Calculated properties

Compound & Space group & Theory & Result \\
\hline
UIn2SrSe4 & P2/m & r2SCAN+rVV10 & distance between the nearest uranium and selenium atoms 2.80 angstrom; distance between the nearest strontium and selenium atoms 3.07 angstrom; distance between the nearest indium and selenium atoms 3.16 angstrom \\
Pt6RuNi5 & Immm & r²SCAN & ħω_p 4.43 eV; rms band velocity at the Fermi level 3.31 ×10⁵ m/s; bulk resistivity × electron mean free path 9.61 ×10⁻¹⁶ Ω m²; smallest intraband plasma frequency 4.25 eV; ωp,max 4.67 eV; ρ × λ (best axis) 9.05 ×10⁻¹⁶ Ω m² \\
Ag2LaSr & Fm-3m & r²SCAN & reflectance trough wavelength 530 nm; R_min at the reflectivity dip 31 % \\
Zn2MgY2 & Cmmm & r²SCAN & reflectance at a wavelength of 450 nm 51 %; reflectance at a wavelength of 550 nm 54 %; reflectance at a wavelength of 633 nm 59 %; reflectance at a wavelength of 650 nm 60 % \\
AuTeSe4 & C2/m & r2SCAN+rVV10 & principal EFG component Vzz at the Te site -94.7 ×10²¹ V/m²; asymmetry parameter η of the Te EFG tensor 0.13 \\
C12H9ClN2O & P-1 & r2SCAN with spin–orbit coupling & valence-band spin splitting 0.00 meV; valence-band linear Rashba/Dresselhaus spin-splitting coefficient 0.00 eV Å; conduction-band spin splitting Δc 0.00 meV; spin-splitting parameter α of the conduction band 0.00 eV Å \\
InScZnTe3 & P21/m & r2SCAN+rVV10 & ⟨V_Bader⟩(Zn) 15.4 Å³; ⟨V_Bader⟩(Sc) 11.9 Å³; ⟨V_Bader⟩(In) 30.7 Å³; ⟨V_Bader⟩(Te) 40.6 Å³ \\
Rb3HTe & Pm-3m & r2SCAN+rVV10 & 11 component of the elastic stiffness tensor in Voigt notation 35.9 GPa; 12 component of the elastic stiffness tensor in Voigt notation 6.0 GPa; 44 component of the elastic stiffness tensor in Voigt notation 10.0 GPa \\